DFT results

Calculations on Ga single atom on suspended monolayer h-BN with a single V_N defect (where it lands from above, in a periodic sheet of 71 atoms) with r2SCAN+rVV10 yield an energy of the highest occupied state referenced to the atom-side vacuum level of -4.32 eV and an absolute LUMO level on the vacuum scale, atom side of -2.56 eV.

Calculations on Ta single atom + 2 V_Se2 (adjacent columns) in free-standing 1H-WSe<sub>2</sub> monolayer (where it lands, in a periodic sheet of 77 atoms) with r2SCAN+rVV10 yield an energy of the highest occupied state referenced to the atom-side vacuum level of -4.75 eV and an absolute LUMO level on the vacuum scale, atom side of -4.27 eV.

Calculations on one Mn atom on free-standing monolayer 1T-SnS2 with one S vacancy in the upper face (where it lands from above, in a periodic sheet of 47 atoms) with HSE06+rVV10 on r2SCAN+rVV10 geometries yield an energy of the highest occupied state referenced to the atom-side vacuum level of -5.77 eV and an absolute LUMO level on the vacuum scale, atom side of -4.64 eV.

With r2SCAN+rVV10, we obtain for one Y atom on free-standing pristine monolayer 1H-MoSe2 (where it lands, in a periodic sheet of 81 atoms) an energy of the highest occupied state referenced to the atom-side vacuum level of -3.85 eV and an absolute LUMO level on the vacuum scale, atom side of -3.63 eV.

With r2SCAN+rVV10, we obtain for single Pd atom on suspended pristine single-layer 1H-WSe<sub>2</sub>, 4% biaxial tension applied (where it lands, in a periodic sheet of 81 atoms) an energy of the highest occupied state referenced to the atom-side vacuum level of -5.21 eV and an absolute LUMO level on the vacuum scale, atom side of -4.18 eV.

Calculations on one Ta atom on free-standing monolayer 1H-MoS2 with a vacancy of one Mo and three of its S neighbours (cut from the upper face) (where it lands from above, in a periodic sheet of 77 atoms) with HSE06+rVV10 on r2SCAN+rVV10 geometries yield an energy of the highest occupied state referenced to the atom-side vacuum level of -6.30 eV and an absolute LUMO level on the vacuum scale, atom side of -5.69 eV.

Calculations on one Sr atom on free-standing pristine monolayer 1T-HfSe2 (where it lands, in a periodic sheet of 48 atoms) with r2SCAN+rVV10 (remark: the spin state depends on the k-mesh) yield an energy of the highest occupied state referenced to the atom-side vacuum level of -3.72 eV and an absolute LUMO level on the vacuum scale, atom side of -3.63 eV.

Calculations on one Rh atom on free-standing monolayer 1T-HfS2 with two S vacancies, one in each face and as close as they can be (where it lands, in a periodic sheet of 46 atoms) with r2SCAN+rVV10 (remark: the spin state depends on the k-mesh) yield an energy of the highest occupied state referenced to the atom-side vacuum level of -5.01 eV and an absolute LUMO level on the vacuum scale, atom side of -4.85 eV.

With r2SCAN+rVV10, we obtain for lone Ta atom on a substrate-free pristine 1T-PtS<sub>2</sub> single layer (where it lands, in a periodic sheet of 48 atoms) (remark: the spin state depends on the k-mesh) an energy of the highest occupied state referenced to the atom-side vacuum level of -5.28 eV and an absolute LUMO level on the vacuum scale, atom side of -4.94 eV.

Calculations on one Na adatom on free-standing monolayer 1H-MoS<sub>2</sub> carrying a columnar O double substitution of S (where it lands, in a periodic sheet of 81 atoms) with r2SCAN+rVV10 (remark: the spin state depends on the k-mesh) yield an energy of the highest occupied state referenced to the atom-side vacuum level of -3.88 eV and an absolute LUMO level on the vacuum scale, atom side of -3.80 eV.

Calculations on one Ta atom on free-standing monolayer 1H-MoSe2 with two Se vacancies, one in each face and as close as they can be (where it lands, in a periodic sheet of 79 atoms) with HSE06+rVV10 on r2SCAN+rVV10 geometries yield an energy of the highest occupied state referenced to the atom-side vacuum level of -5.19 eV and an absolute LUMO level on the vacuum scale, atom side of -3.99 eV.

With r2SCAN+rVV10, we obtain for one Cr adatom on free-standing monolayer 1H-MoS<sub>2</sub> carrying a columnar O double substitution of S (where it lands, in a periodic sheet of 81 atoms) an energy of the highest occupied state referenced to the atom-side vacuum level of -5.07 eV and an absolute LUMO level on the vacuum scale, atom side of -4.14 eV.

With r2SCAN+rVV10, we obtain for Al single atom on defective free-standing 1H-MoS<sub>2</sub> monolayer with a four-atom vacancy (1 Mo + 3 neighbouring S) cut from the upper side (where it lands from above, in a periodic sheet of 77 atoms) an energy of the highest occupied state referenced to the atom-side vacuum level of -5.72 eV and an absolute LUMO level on the vacuum scale, atom side of -5.29 eV.

With r2SCAN+rVV10, we obtain for one Sb adatom on free-standing monolayer 1H-MoS<sub>2</sub> carrying a columnar O double substitution of S (where it lands, in a periodic sheet of 81 atoms) an energy of the highest occupied state referenced to the atom-side vacuum level of -5.41 eV and an absolute LUMO level on the vacuum scale, atom side of -4.46 eV.

Calculations on one Ir atom on free-standing monolayer GaSe with one Se vacancy in the upper face (where it lands from above, in a periodic sheet of 63 atoms) with r2SCAN+rVV10 yield an energy of the highest occupied state referenced to the atom-side vacuum level of -6.01 eV and an absolute LUMO level on the vacuum scale, atom side of -5.37 eV.

Calculations on isolated Li atom on defective free-standing ML 1T-SnS<sub>2</sub> (one V_S, upper S sublayer) (where it lands from above, in a periodic sheet of 47 atoms) with r2SCAN+rVV10 yield an energy of the highest occupied state referenced to the atom-side vacuum level of -5.13 eV and an absolute LUMO level on the vacuum scale, atom side of -4.80 eV.

Calculations on free-standing pristine monolayer h-BN, at 6% biaxial tension with HSE06+rVV10 on r2SCAN+rVV10 geometries yield an E<sub>HOMO</sub> − E<sub>vac</sub> of -6.78 eV and an E<sub>LUMO</sub> − E<sub>vac</sub> of -1.17 eV.

With r2SCAN+rVV10, we obtain for one Zr atom on free-standing monolayer 1H-MoS2 with O in place of one S of the upper face (where it lands from above, in a periodic sheet of 81 atoms) an energy of the highest occupied state referenced to the atom-side vacuum level of -4.37 eV and an absolute LUMO level on the vacuum scale, atom side of -4.01 eV.

With r2SCAN+rVV10, we obtain for single Al atom on free-standing monolayer 1H-WS<sub>2</sub> with one S of the top layer substituted by O (where it lands from above, in a periodic sheet of 81 atoms) (remark: the spin state depends on the k-mesh) an energy of the highest occupied state referenced to the atom-side vacuum level of -4.02 eV and an absolute LUMO level on the vacuum scale, atom side of -3.94 eV.

With r2SCAN+rVV10, we obtain for one Pt atom on free-standing monolayer 1T-PtS2 with two S vacancies, one in each face and as close as they can be (where it lands, in a periodic sheet of 46 atoms) an energy of the highest occupied state referenced to the atom-side vacuum level of -5.97 eV and an absolute LUMO level on the vacuum scale, atom side of -4.96 eV.

Calculations on one Al atom on substrate-free monolayer 1H-WSe<sub>2</sub> with one vacant W site (where it lands from above, in a periodic sheet of 80 atoms) with HSE06+rVV10 on r2SCAN+rVV10 geometries yield an energy of the highest occupied state referenced to the atom-side vacuum level of -5.44 eV and an absolute LUMO level on the vacuum scale, atom side of -4.51 eV.

With HSE06+rVV10 on r2SCAN+rVV10 geometries, we obtain for lone Sn atom on a substrate-free pristine 1T-HfSe<sub>2</sub> single layer (where it lands, in a periodic sheet of 48 atoms) (remark: the spin state depends on the k-mesh) an energy of the highest occupied state referenced to the atom-side vacuum level of -4.65 eV and an absolute LUMO level on the vacuum scale, atom side of -4.42 eV.

With r2SCAN+rVV10, we obtain for one Re atom on suspended single-layer 1H-MoS<sub>2</sub> with a vacancy cluster of one Mo plus its six nearest-neighbour S atoms (where it lands, in a periodic sheet of 74 atoms) an energy of the highest occupied state referenced to the atom-side vacuum level of -5.83 eV and an absolute LUMO level on the vacuum scale, atom side of -5.39 eV.

Calculations on one Fe atom on free-standing pristine monolayer 1H-MoSe2 (where it lands, in a periodic sheet of 81 atoms) with HSE06+rVV10 on r2SCAN+rVV10 geometries yield an energy of the highest occupied state referenced to the atom-side vacuum level of -4.55 eV and an absolute LUMO level on the vacuum scale, atom side of -3.70 eV.